Computed values

## tetragonal TaPd6Cu [P4/mmm, tetragonal]
r2SCAN results
states at the Fermi level per eV per atom of its element (Ta 5d): 0.65
states at the Fermi level per eV per atom of its element (Pd 4d): 0.54
states at the Fermi level per eV per atom of its element (Cu 3d): 0.44